Simulation summary

zero-bias MIM junction of FE Hf0.5Zr0.5O2(001) (Pca2_1) with W(110) on both sides, 8 cation planes thick, ordered alloy, bcc W strained to fit the film, abrupt single-domain model, polarization counted from cubic fluorite, with 1/2 O removed and 1/2 F added for each outermost cation at its top interface, polarized away from the top interface, at the interface that the polarization points away from
functional: r²SCAN+rVV10
remark: not checked against measurements
number of contacts per unit area between film Zr and electrode W atoms: 11.4 per nm²
minimum distance between Zr in the film and W in the electrode: 2.91 Å
mean contact distance d(Zr_film–W_electrode): 3.46 Å
number of contacts per unit area between film Hf and electrode W atoms: 11.4 per nm²
minimum distance between Hf in the film and W in the electrode: 2.92 Å
mean contact distance d(Hf_film–W_electrode): 3.53 Å